Calculated properties

InGaB3N5 (space group Cm)
functional: r2SCAN
remark: doubtful: the result may have an error that comes from the set-up or the analysis
mean radius of the first coordination shell around the nitrogen site: 1.704 Å

Sr₂ZnNBi (space group P2₁/m)
functional: r2SCAN
mean radius of the first coordination shell around the nitrogen site: 1.893 Å

AlGaB₂N₄ (space group Cm)
functional: r2SCAN
mean radius of the first coordination shell around the nitrogen site: 1.630 Å

AlGa₂B₂N₅ (space group Cm)
functional: r2SCAN
mean radius of the first coordination shell around the nitrogen site: 1.757 Å